Crystal, Symmetry, Case, Method, Result
NiIn2SnO6, R3, at 300 K, r²SCAN+U, lattice thermal conductivity 11 W/m·K; isotopically pure lattice thermal conductivity 11 W/m·K; κ_lat (grain size 100 nm) 5.7 W/m·K; phonon thermal diffusivity 4.1 mm²/s; heat capacity at constant volume (Cv) 2.73 MJ/(m³ K); heat-capacity-weighted mean anharmonic linewidth relative to frequency (%) 1.6
triclinic Mg(AsF6)2, "P-1, No. 2", -, r²SCAN and r²SCAN+rVV10, clamped-ion dielectric permittivity ε(∞) 2.05; ionic dielectric constant 1.94; optical index n 1.43; optical birefringence 0.002; reflectance in the transparent region below the gap 0.032; αe 10.9 Å³ per formula unit